Q: What does r2SCAN+U give for Mg2Mn3O7 (P-1, #2)?
A: The effective mass of electrons at an angle of 12° to [11−1] is 1.0 mₑ, the electron effective mass at 25° from the normal to the bc plane is 1.7 mₑ and the effective mass of electrons at an angle of 10° to [011] is 1.9 mₑ.

Q: What does r2SCAN give for Rb3RuF6 (P-1)?
A: The electron mass 8° off the a-axis is 14 mₑ and the effective mass of electrons at an angle of 8° to [01−1] is 19 mₑ.

Task: estimate the r2SCAN+rVV10 result for C12H16CoN2O8 (Imm2, #44).
Answer: effective electron mass in the c direction 3.5 mₑ

Task: estimate the r2SCAN+rVV10 result for KPb2BiCl8 (P2/m, #10).
Answer: effective electron mass m*e (∥ [101]) 0.26 mₑ, me* along b 3.7 mₑ and effective electron mass m*e (∥ [10−1]) 4.6 mₑ

Q: What does r2SCAN give for Rb2Al2O(AsO4)2 (P-1, #2)?
A: The electron mass 10° off the a-axis is 0.48 mₑ, the effective mass of electrons at an angle of 22° to [111] is 0.49 mₑ and the effective mass of electrons at an angle of 16° to [01−1] is 0.53 mₑ.

Q: What does r2SCAN+U give for NiAuF6 (C2/c, #15)?
A: The effective mass of electrons at an angle of 16° to [10−1] is 1.0 mₑ, the effective mass of electrons at an angle of 19° to [101] is 2.9 mₑ and the me* along b is 10 mₑ.

Q: What does r2SCAN give for alpha-Li3AlF6?
A: The me* along a is 0.69 mₑ, the effective electron mass in the c direction is 0.71 mₑ and the me* along b is 0.71 mₑ.

Task: estimate the r2SCAN result for K2Ac2Hf3O10 (I4/mmm, #139).
Answer: electron effective mass in the ab plane 0.37 mₑ